Computed values

Calculations on Sn<sub>3</sub>PtS<sub>8</sub> (R-3m, No. 166) with PET-OMat-S (machine-learned potential) yield a ΔE<sub>f</sub> of -0.40 eV/atom.

With PBE+D3(BJ), we obtain for SbAs<sub>3</sub>P<sub>4</sub> (P1, No. 1) a maximum zone-centre vibrational frequency of the computational cell of 343.3 cm^-1 and an excess enthalpy over a mechanical mixture of Cmc21 AsP and Cmc21 SbP of 10.10 meV atom⁻¹.

Calculations on the (11-20) surface of WP (P-6m2) (9.6 Å film) with PW91 yield a DOS within ~0.2 eV of E<sub>F</sub> of 0.720 states/eV per atom.

Calculations on ordered Hf<sub>0.75</sub>Zr<sub>0.25</sub>O<sub>2</sub> (P1, No. 1) with AM05 (remark: doubtful: it includes the strain energy of another functional's geometry) yield a ΔE<sub>f</sub> of -3.54 eV/atom.

Calculations on BiP<sub>6</sub> (P-1, No. 2) with rev-vdW-DF2 yield a DOS within ~0.4 eV of E<sub>F</sub> of 0.372 states/eV per atom.

Calculations on a (10-10) slab of osmium (Os) (P6<sub>3</sub>/mmc, No. 194) (slab thickness = 14.2 Å) with PBEsol yield a surface formation energy of 3.89 J/m².

Calculations on the neutral point defect H<sub>i</sub> in ordered RbBr<sub>0.5</sub>I<sub>0.5</sub> (P4/mmm, No. 123) (32-atom host supercell, chemical potentials taken from the elemental phases) with PET-OMat-S (machine-learned potential) yield an E<sub>f</sub> of 2.06 eV.

Calculations on the neutral point defect V<sub>Ni</sub> in nickel disilicide (NiSi<sub>2</sub>) (Fm-3m, No. 225) (24-atom simulation cell) with PBE yield a DOS within ~0.4 eV of E<sub>F</sub> of 0.300 states/eV per atom.

Calculations on a (010) slab of Hg<sub>2</sub>ZnTe<sub>3</sub> (Imm2, No. 44) (slab thickness = 13.3 Å) with PBEsol yield an IP of 4.97 eV.

With PBE, we obtain for a (10-10) slab of InGaS<sub>3</sub> (R32, No. 155) (slab thickness = 3.7 Å) an IP of 6.29 eV.

Calculations on a (11-20) slab of ordered In<sub>0.25</sub>Ga<sub>0.75</sub>Sb (R3m, No. 160) (slab thickness = 4.5 Å) with PBE yield an IP of 4.83 eV.

Calculations on SnMoO5 (Pmc21) with PBEsol yield a static dielectric constant of 9.3.

With r2SCAN, we obtain for P substituting for C (site 3 of 3) in Sn5SiC6 (P31m) (1 in 18) a theoretical maximum gap around the Fermi energy of 1.445 eV and a theoretical HOMO-LUMO energy gap ΔE<sub>HL</sub> of 0.000 eV.

With r2SCAN, we obtain for the neutral point defect V<sub>Cd</sub> (next to 3 S and 1 Te) in Cd<sub>2</sub>MgZnS<sub>3</sub>Te (Pm, No. 6) (32-atom host supercell, chemical potentials taken from the elemental phases) an E<sub>f</sub> of 3.76 eV.

With HSE06, we obtain for the point defect Sb<sub>S</sub> (site 1 of 3) in zinc sulfide (ZnS) (R3m, No. 160) (1 in every 12 substituted) a theoretical maximum gap around the Fermi energy of 1.985 eV and a theoretical HOMO-LUMO energy gap ΔE<sub>HL</sub> of 0.000 eV. As measured, undoped ZnS (sphalerite, F-43m) has a band gap of 3.6 eV.

Calculations on the point defect Sn<sub>Ti</sub> (next to 1 C and 5 N) in Hf<sub>2</sub>Ti<sub>6</sub>CN<sub>7</sub> (I4/mmm, No. 139) (1 in every 12 substituted) with PBEsol yield a cell parameter a of 6.128 Å, a unit cell dimension c of 8.702 Å, a ⟨d⟩ from the doped site to its 6 NNs of 2.192 Å and a ΔV/V (per-atom volumes) of 2.095 %.

With LAK, we obtain for the neutral point defect V<sub>Al</sub> (next to 6 Al and 6 Co) in Co<sub>2</sub>Al<sub>5</sub> (P6<sub>3</sub>/mmc, No. 194) (supercell size: 28 atoms, chemical potential limit: Al-rich) (remark: doubtful: it includes the strain energy of another functional's geometry) an E<sub>f</sub> of 2.65 eV.

With PBE, we obtain for the (10-10) surface of CoAl (P63/mmc) (7.0 Å film) (remark: doubtful: the cells may differ in a second way, such as a distortion that only some of them made, so their differences needn't come from the stated change) a work function φ of 4.36 eV.

Calculations on a (100) film of indium bismuthide (InBi) (approximately 12 Å thick, with P on the outermost Bi sites) with PBEsol yield a theoretical band-gap energy of 0.00 eV.

Calculations on the (10-10) surface of PdNiBi2 (P-3m1) (7.4 Å film) with PBE yield a DOS within ~0.2 eV of E<sub>F</sub> of 0.863 states/eV per atom.

Calculations on the (11-20) surface of HgZnSeTe (P3m1) (4.3 Å film) with LAK yield a CBM depth below vacuum of 3.55 eV.

Calculations on the neutral point defect Cu<sub>Mg</sub> in MgCu<sub>2</sub>O<sub>4</sub> (C2/c, No. 15) (28-atom host supercell, chemical potentials taken from the elemental phases) with PET-OMat-S (machine-learned potential) yield an E<sub>f</sub> of 4.90 eV.

Calculations on a (001) slab of RuRh (C2/m, No. 12) (slab thickness = 4.6 Å) with PBE yield a theoretical band-gap energy of 0.00 eV.

With LDA, we obtain for the point defect P<sub>Se</sub> (site 5 of 5) in Pt<sub>3</sub>SSe<sub>5</sub> (Cm, No. 8) (1 in every 15 substituted) (remark: doubtful: it includes the strain energy of another functional's geometry) a ΔE<sub>sub</sub> of 0.00 eV.

Calculations on the (10-10) surface of wurtzite AlN (P63mc) (16.1 Å film) with PBE+D3 yield a CBM depth below vacuum of 2.66 eV. Experiment gives AlN (wurtzite, P63mc) an electron affinity of 1.9 eV (298 K).

With PBEsol, we obtain for the (100) surface of PtPdSi2 (Pmn21) (7.1 Å film) an avg. NN distance r<sub>NN</sub> of 2.376 Å, a slab thickness between the outermost nuclei of 5.238 Å and a minimum interatomic distance of 2.341 Å.

With PBE, we obtain for AlRhTa<sub>2</sub>O<sub>8</sub> (Imm2, No. 44) (remark: doubtful) an electron effective mass m* of 0.66 m₀.

Calculations on a (100) slab of ordered InSe<sub>0.5</sub>S<sub>0.5</sub> (Pmn2<sub>1</sub>, No. 31) (slab thickness = 8.1 Å) with RPBE yield a theoretical band-gap energy of 1.04 eV.

With r2SCAN+rVV10, we obtain for the neutral point defect Cd<sub>Te</sub> (site 2 of 3) in CdZnSeTe (Cm, No. 8) (24-atom host supercell, chemical potentials taken from the elemental phases) an E<sub>f</sub> of 3.01 eV.

Calculations on a sheet of In4Se3S (Cm) (2 layers) with r2SCAN+rVV10 (remark: doubtful) yield an IP of 5.97 eV.

Calculations on LiAg<sub>3</sub> (Pm-3m, No. 221) with revTPSS yield a DOS within ~0.4 eV of E<sub>F</sub> of 0.296 states/eV per atom.

With r2SCAN, we obtain for the neutral point defect N<sub>i</sub> in molybdenum (Mo) (Im-3m, No. 229) (32-atom simulation cell) a DOS within ~0.4 eV of E<sub>F</sub> of 0.650 states/eV per atom.